Computed values

| crystal | symmetry | case | theory | result |
|---|---|---|---|---|
| Hf2TaNbGe2 | Immm | (001) surface, 14.7 Å film | r²SCAN+SOC | work function Φ 3.19 eV |
| zircon-type scandium orthovanadate | I4_1/amd | palladium replacing vanadium (Pd_V), site fraction 1/8 | DFT (PBEsol) | net μ_spin per cell 1 Bohr magnetons; largest on-site spin moment 0.296 Bohr magnetons |
| Pb2MgSe3 | P-3m1 | sulfur replacing selenium (S_Se) (site 3 of 4), site fraction 1/18 | DFT (PBEsol) | calculated energy gap between occupied and unoccupied states 0.131 eV |
| ordered W0.5Mo0.5Pd2 | P4/mmm | - | PET-OMat-S (machine-learned potential) | formation energy from the elements -0.09 eV per atom |